{"formula": "adsorbate-free Ir(111)", "case": "surface Ir atom (bonded to 9 Ir, and to In of the adsorbate; level with the adsorbate-free surface's top heavy atom; one of 3 alike) beside the adsorbed product of the step InMe3 → InMe2* + Me*, surface concentration Γ = 0.98 nm⁻²", "xc": "r²SCAN ΔSCF on r²SCAN+rVV10 geometries", "remark": "its lab check passed, but had no case like this; the product may have lower forms", "Ir 4f7/2 XPS peak position on a Fermi-referenced binding-energy scale calibrated with one measured line [eV]": 60.32, "Ir 4f7/2 core-level shift with respect to the substrate line [eV]": -0.49, "Ir 4f7/2 CLS in the initial-state approximation, relative to the substrate peak [eV]": -0.51, "core-hole screening contribution to the Ir 4f7/2 BE shift relative to the substrate signal [eV]": 0.02}